With DFT-PBEsol, we obtain for the (10-10) surface of Ti6MnP2 (P-62m) (17.6 Å film) a net magnetization of 0.1 μB per atom.
Calculations on gallium substituting for aluminum (next to 8 Al and 4 Ti) in tetragonal TiTaAl₄ (I4̄m2, no. 119) (1 in 16) with MVS yield an electronic density of states near the Fermi level (within about 0.4 eV) of 0.420 states/eV per atom.
With MACE-MPA-0 (machine-learned potential), we obtain for Br substituting for N in Co3N (P6322) (1 in 6) a substitution energy E_sub of 4.2 eV.
Calculations on Ga substituting for Sn (site 2 of 4) in Sn4GeSi7 (P1) (1 in 12) with DFT (LDA) yield an electronic density of states near the Fermi level (within about 0.4 eV) of 0.074 states/eV per atom.
With r2SCAN+D4, we obtain for a neutral Bi vacancy (next to 3 I, 2 S and 1 Te) in a sheet of Bi2STeI2 (36-atom cell) a net spin magnetic moment per cell of 1 μ_B and a maximum local spin moment of 0.336 μ_B.
With r2SCAN+D4, we obtain for the (112̄0) facet of rhombohedral CdZn₂S₂Se (R3m, no. 160) (3.9 Å film) a surface energy γ of 0.4 J m-2.
With DFT-r2SCAN, we obtain for the (101) surface of W3B2 (P4/mbm) (7.0 Å film) an electronic density of states near the Fermi level (within about 0.2 eV) of 0.545 states/eV per atom.
Calculations on a neutral missing palladium atom in hexagonal RaPdO₃ (P6₃mc, no. 186) (30-atom cell) with DFT-HSE06 yield a computed largest energy gap near the Fermi level of 1.726 eV, a computed E_LUMO − E_HOMO of 0.000 eV, a net spin magnetic moment per cell of 4 μ_B and a maximum local spin moment of 0.496 μ_B.
Calculations on a (11-20) film of SrAlSiH (about 8 Å thick, with Br for the outermost H) with HISS yield an electron affinity (EA) of 3.6 eV.
Calculations on the (101̄0) facet of hexagonal La₂PtAs₂ (P6₃/mmc, no. 194) (11.3 Å film) with GAM (remark: doubtful: it includes the strain energy of another functional's geometry) yield a surface energy γ of 0.9 J m-2.
Calculations on a (010) film of Co5NiGa6 (about 12 Å thick ({110} on the underlying cubic axes), with Fe for the outermost Co) with DFT-PBEsol yield a computed band gap Eg of 0.0 eV.
Calculations on LiBaSr3B3N6 (R-3m) with DFT-PBEsol yield a hole conductivity effective mass (directional harmonic mean) of 0.734 m_e.
Calculations on a neutral Ru vacancy (site 3 of 3) in Ru3IrCu2Al6 (P4mm) (48-atom cell, from the pure elements) with PET-MAD-S 1.6 (machine-learned potential) yield a defect formation energy of 1.5 eV.
With DFT-HSE06, we obtain for BeCd3HgS5 (P1) a formation energy per atom of -0.7 eV atom⁻¹.
With DFT-PBEsol, we obtain for the (100) facet of orthorhombic GaAlNAs (Pmn2₁, no. 31) (13.9 Å film) an ionization potential of 4.8 eV.
Calculations on MnPt4PdAs (P4/mmm) with r2SCAN+rVV10 yield an electronic density of states near the Fermi level (within about 0.4 eV) of 0.369 states/eV per atom, an electron spin polarization in an energy window around EF of 23.84 % and a maximum local spin moment of 4.261 μ_B.